Computed values

r2SCAN+rVV10 gives Au2RuTe3 (#162) a crystallographic density D_x of 10.65 g/cm3, a formation energy with respect to competing phases of 270 meV per atom, a crystal binding energy relative to isolated atoms of 3.60 eV atom⁻¹ and a total DOS at the Fermi energy of 0.60 per eV per atom.
r²SCAN gives Ta7Si (P4/mbm) a crystallographic density D_x of 15.37 g/cm3, a formation energy with respect to competing phases of 112 meV per atom, a crystal binding energy relative to isolated atoms of 7.68 eV atom⁻¹ and a total DOS at the Fermi energy of 0.90 per eV per atom.
r²SCAN gives NaRuO(AsO4) (#15) a crystallographic density D_x of 4.85 g/cm3 and a crystal binding energy relative to isolated atoms of 4.53 eV atom⁻¹.
r²SCAN predicts that Nb2MnAl5 (P4/nmm) (no spin) has a crystallographic density D_x of 5.06 g/cm3, a crystal binding energy relative to isolated atoms of 4.50 eV atom⁻¹ and a total DOS at the Fermi energy of 0.664 per eV per atom.
r²SCAN predicts that Ba2MoS4 (#62) has a crystallographic density D_x of 4.21 g/cm3 and a crystal binding energy relative to isolated atoms of 4.72 eV atom⁻¹.
r2SCAN+rVV10 predicts that ScHSe (P-6m2) has a crystallographic density D_x of 5.03 g/cm3, a formation energy with respect to competing phases of -74 meV per atom and a crystal binding energy relative to isolated atoms of 4.54 eV atom⁻¹.
r2SCAN+rVV10 predicts that BiCuTiO4 (#67) has a crystallographic density D_x of 7.02 g/cm3 and a crystal binding energy relative to isolated atoms of 5.26 eV atom⁻¹.
r2SCAN+rVV10 gives ZnSiBi2 (#122) (spin polarisation off) a crystallographic density D_x of 7.05 g/cm3, a crystal binding energy relative to isolated atoms of 2.68 eV atom⁻¹ and a total DOS at the Fermi energy of 0.01 per eV per atom.
r²SCAN predicts that In5C3 (#28) has a crystallographic density D_x of 6.25 g/cm3, a crystal binding energy relative to isolated atoms of 4.34 eV atom⁻¹ and a total DOS at the Fermi energy of 0.28 per eV per atom.
r2SCAN+rVV10 gives InHfSbS5 (P21/m) a crystallographic density D_x of 4.63 g/cm3, a formation energy with respect to competing phases of 55 meV per atom and a crystal binding energy relative to isolated atoms of 4.41 eV atom⁻¹.
r²SCAN gives MoBe2C2 (#194) a crystallographic density D_x of 5.68 g/cm3, a formation energy with respect to competing phases of 4 meV per atom and a crystal binding energy relative to isolated atoms of 5.93 eV atom⁻¹.
r²SCAN gives Al2ZrO5 (#55) a crystallographic density D_x of 4.83 g/cm3, a formation energy with respect to competing phases of 64 meV per atom and a crystal binding energy relative to isolated atoms of 6.79 eV atom⁻¹.
r²SCAN predicts that Cu2RuO4 (#164) has a crystallographic density D_x of 6.65 g/cm3, a formation energy with respect to competing phases of 243 meV per atom, a crystal binding energy relative to isolated atoms of 4.34 eV atom⁻¹ and a total DOS at the Fermi energy of 0.54 per eV per atom.
Experiment gives TiO (NaCl-related) a density of 4927 kg/m³. r2SCAN+U gives titanium(II) oxide (#148) a crystallographic density D_x of 4.76 g/cm3.
r2SCAN+U gives Na2Li2NiCo2W2O11 (C2) a crystallographic density D_x of 4.81 g/cm3 and a formation energy with respect to competing phases of 103 meV per atom.
r²SCAN predicts that ThMn2Al3 (#191) has a crystallographic density D_x of 6.44 g/cm3, a formation energy with respect to competing phases of -35 meV per atom, a crystal binding energy relative to isolated atoms of 4.27 eV atom⁻¹ and a total DOS at the Fermi energy of 0.50 per eV per atom.
r²SCAN gives Mg2PtAu (#225) a crystallographic density D_x of 11.13 g/cm3, a formation energy with respect to competing phases of 23 meV per atom, a crystal binding energy relative to isolated atoms of 3.87 eV atom⁻¹ and a total DOS at the Fermi energy of 0.28 per eV per atom.
r²SCAN predicts that PdPt2Au (Cmmm) has a crystallographic density D_x of 18.34 g/cm3, a formation energy with respect to competing phases of 14 meV per atom, a crystal binding energy relative to isolated atoms of 4.76 eV atom⁻¹ and a total DOS at the Fermi energy of 1.28 per eV per atom.
r²SCAN predicts that SrCaSc2O5 (#19) has a crystallographic density D_x of 3.85 g/cm3, a formation energy with respect to competing phases of 77 meV per atom and a crystal binding energy relative to isolated atoms of 6.38 eV atom⁻¹.
r2SCAN+U+rVV10 predicts that NiNbF8 (#2) has a crystallographic density D_x of 3.87 g/cm3 and a formation energy with respect to competing phases of 22 meV per atom.
r2SCAN+rVV10 predicts that Cu2O2(SeO4) (C2/c) has a crystallographic density D_x of 4.70 g/cm3, a formation energy with respect to competing phases of 215 meV per atom and a crystal binding energy relative to isolated atoms of 3.58 eV atom⁻¹.
Experimentally, RbF (Fm-3m) has a density of 3.8665 g/cm³ (NaCl structure) and a cohesive energy of 710 kJ/mol (atomization energy of the solid, per formula unit). r²SCAN gives B1 rubidium fluoride a crystallographic density D_x of 3.88 g/cm3, a formation energy with respect to competing phases of -527 meV per atom and a crystal binding energy relative to isolated atoms of 3.68 eV atom⁻¹.
r²SCAN gives K2Zn2O3 (P42/mbc) (no spin) a crystallographic density D_x of 2.47 g/cm3 and a crystal binding energy relative to isolated atoms of 3.22 eV atom⁻¹.
r²SCAN predicts that Li3O (#164) has a crystallographic density D_x of 1.35 g/cm3, a formation energy with respect to competing phases of 20 meV per atom, a crystal binding energy relative to isolated atoms of 3.36 eV atom⁻¹ and a total DOS at the Fermi energy of 0.11 per eV per atom.
r²SCAN predicts that CaFe2ScN3 (P21/m) has a crystallographic density D_x of 4.67 g/cm3, a formation energy with respect to competing phases of 133 meV per atom and a crystal binding energy relative to isolated atoms of 5.15 eV atom⁻¹.
r2SCAN+rVV10 gives AlSiSe3 (#162) a crystallographic density D_x of 4.25 g/cm3, a formation energy with respect to competing phases of 1 meV per atom and a crystal binding energy relative to isolated atoms of 4.06 eV atom⁻¹.
r2SCAN+rVV10 predicts that Zn3NiTe5 (P3) (no spin) has a crystallographic density D_x of 6.19 g/cm3, a crystal binding energy relative to isolated atoms of 2.88 eV atom⁻¹ and a total DOS at the Fermi energy of 0.187 per eV per atom.
r²SCAN gives Sc2AlN3 (Cmc21) a crystallographic density D_x of 4.02 g/cm3, a formation energy with respect to competing phases of 57 meV per atom and a crystal binding energy relative to isolated atoms of 6.27 eV atom⁻¹.
r²SCAN predicts that SrAl2ZrO6 (#2) has a crystallographic density D_x of 4.07 g/cm3 and a crystal binding energy relative to isolated atoms of 6.59 eV atom⁻¹.
r2SCAN+rVV10 predicts that Mg2Ti(CN2)N2 (#15) has a crystallographic density D_x of 3.42 g/cm3, a formation energy with respect to competing phases of 32 meV per atom and a crystal binding energy relative to isolated atoms of 5.61 eV atom⁻¹.
r²SCAN predicts that Zn2WO5 (#2) has a crystallographic density D_x of 6.74 g/cm3, a formation energy with respect to competing phases of 29 meV per atom and a crystal binding energy relative to isolated atoms of 5.13 eV atom⁻¹.
r²SCAN gives Cu5MoO4 (#2) a crystallographic density D_x of 7.00 g/cm3, a formation energy with respect to competing phases of 119 meV per atom, a crystal binding energy relative to isolated atoms of 4.52 eV atom⁻¹ and a total DOS at the Fermi energy of 0.17 per eV per atom.